Computed values

r2SCAN+rVV10 run on surface of amorphous HfO2, initially clean, with HBr adsorbed at an areal density of 5.0 nm⁻², 1.20 nm² cell (remark: a rebuilt layer, which a real surface needn't reach; from a provisional projection; one patch of a glass that a learned potential made) finished: initial-state average ICOHP of the back bonds to Hf left unbroken, for surface O that gains 1 added H neighbors = -5.34 eV, ⟨ICOHP⟩ of intact O–Hf backbonds, after modification, surface O with 1 added H = -3.51 eV